Simulation summary

When Rb5CuSb2 (space group R-3m) is calculated with DFT (r2SCAN), the hole effective mass (harmonic mean over directions) is 1.286 m0, the polycrystalline shear modulus in the Voigt-Reuss-Hill approximation is 5.08 GPa, the VRH-averaged elastic modulus E is 13.75 GPa, the C11 is 28.95 GPa, the C12 is 12.25 GPa and the C13 is 4.16 GPa.
When Lu4SO7 (space group Cm, monoclinic) is calculated with r2SCAN+D4 (remark: doubtful), the hole effective mass (harmonic mean over directions) is 2.510 m0.
When Sc5CuSe8 (space group F-43m, cubic) is calculated with DFT (PBEsol), the hole effective mass (harmonic mean over directions) is 0.669 m0.
We ran hybrid DFT (HSE06) on K2PbSeTe (space group P21/m, monoclinic) and found that its hole effective mass (harmonic mean over directions) is 0.638 m0.